Simulation summary

Crystal	Symmetry	Case	observed	Method	Remark	Result
HfTi3Si4	Pm	-	-	DFT (r2SCAN)	-	distance from titanium to the closest atom in its first coordination shell 2.564 Å; longest center-to-vertex distance in the Ti coordination polyhedron 2.825 Å
ScGaAl2As4	I4/mmm	using the ScInAl2As4 cell parameters	-	DFT (r2SCAN)	-	average nearest-neighbor distance 2.698 Å; mean bond length between the Ga site and its 6 nearest neighbours 2.701 Å
cubic BaTiO3	Pm-3m	-	band gap 3.41 eV (thermal gap from high-temperature equilibrium conductivity (above 600 C), conductivity minimum vs PO2)	GW (G0W0@LDA)	-	calculated band gap 3.0 eV
chalcopyrite MgSiN2	I-42d	-	-	DFT (r2SCAN)	doubtful: it includes the strain energy of another functional's geometry	ΔE relative to Pna21 33.05 meV per atom